Q: What does RPBE give for Ti at the Σ11 (113)[1-10] symmetric tilt grain boundary in fcc Al (one solute atom per 0.93 nm²) (remark: the same calculation in r2SCAN missed its lab check; may depend on the cell's size)?
A: The minimum segregation energy over all sites, relative to a substitutional site in bulk Al (negative if bound) is -0.06 eV.